First-principles data

MS2 gives cubic HfO2 (space group Fm-3m) a theoretical band gap Eg of 4.00 eV. Experiment gives HfO2 (amorphous) a band gap of 5.7 eV (electron energy loss spectroscopy). PBEsol predicts that O₁₀Sn₃Ti₂ (space group P-42₁m) (remark: doubtful: it includes the strain energy of another functional's geometry) has an E_f of -2.32 eV per atom. SCAN gives TiNbN2 (space group P4/mmm) (+1.6% uniaxial strain along [001]) an E_strained − E_unstrained of 3.987 meV atom⁻¹ and a stress along the uniaxial loading direction (positive for tension) of 8.119 GPa. PBE gives a sheet of SnSe (+1.2% biaxial strain in its plane) (remark: without LO-TO splitting) a highest phonon wavenumber at q = 0 (without LO–TO splitting) of 196 1/cm. GFN1-xTB (tight binding) gives C₁₄GeSi (space group Imm2) (-1.5% biaxial strain in the (001) plane) an E_strained − E_unstrained of 7.709 meV atom⁻¹ and an average in-plane stress (tensile positive) of -11.84 GPa. PBE gives 15R-zinc sulfide (-0.5% uniaxial strain along [1-100]) an E_strained − E_unstrained of 0.182 meV atom⁻¹ and a stress along the uniaxial loading direction (positive for tension) of -0.444 GPa. SevenNet-0 (machine-learned potential) predicts that SrAl2SnO6 (space group I-42m) (remark: without LO-TO splitting) has a highest phonon wavenumber at q = 0 (without LO–TO splitting) of 725 1/cm. rev-vdW-DF2 predicts that a freestanding sheet of GeSc₂SeTe₃ (+1% biaxial strain in its plane) (remark: doubtful) has an EA of 4.87 eV.